{"compound": "bare bixbyite Y2O3(111)", "system": "reaction Y* + 2 Zn(CH3)2(g) → [2 Zn in Y's place, with 1 CH3 adsorbed]* + Y(CH3)3(g) at a top Y atom (originally bonded to 5 O), 1.94 nm² cell", "method": "rev-vdW-DF2//r2SCAN+rVV10", "remark": "not checked against measurements", "reaction energy of the conversion [eV]": 5.03}
{"compound": "pristine CaO(100) surface", "system": "reaction Ca* + TiF4(g) → [1 Ti in Ca's place, with 2 F adsorbed]* + CaF2(g) at a top Ca atom (originally bonded to 5 O), cell area 1.37 nm²", "method": "r2SCAN+rVV10", "remark": "not checked against measurements", "reaction energy of the conversion [eV]": -0.10}